Computed values

r2SCAN run on Cr6Re7 (R-3m) finished: ρ = 15.70 g/cc, energy relative to competing phases = 94 meV per atom, E_coh = 5.58 eV per atom, N(EF) = 0.96 per eV per atom
Ziman's formula (on r2SCAN's electron-phonon coupling, with PBEsol's spin-orbit correction) run on HfZr4C4 (C2/m), spin-orbit: if heavy finished: phonon-limited TCR at 300 K (r2SCAN, including any SOC correction) = 0.475 % per K
HSE06 run on ordered CuIn0.5Al0.5O2 (P-3m1) finished: computed VBM–CBM gap = 2.1 eV
r2SCAN run on HoCoSi2 (Cmcm) finished: K0 = 137 GPa
r2SCAN run on Ba2CrNbO6 (R-3m) finished: magnetization M = 0.0 μB/atom
HSE06 run on LuMoO4 (P2/c) finished: highest magnetic moment on any atom = 0.46 Bohr magnetons, saturation magnetization = 0.00 T, magnetic energy difference ΔE = E_other − EFM (lowest-energy other order) = -8 meV per magnetic atom
r2SCAN+rVV10, from the optical spectrum run on Y2BiO2 (I4/mmm) finished: plasma frequency of the conduction electrons = 4.85 eV
r2SCAN run on VMo2Re (Immm) finished: atomic volume = 15 Å^3/atom
r2SCAN+U run on double perovskite La2NiTiO6(11-3) surface (remark: perhaps lowered by a distortion) finished: specific surface energy = 1.2 J/m^2
r2SCAN run on MnIr8 (I4/mmm) finished: formation energy = -0.1 eV per atom
r2SCAN run on Sr2GaNbO6(121) surface (I4/m) finished: specific surface energy = 1.3 J/m^2
HSE06+D3 run on Bi4Te (P-3m1) finished: magnetization M = 0.0 μB/atom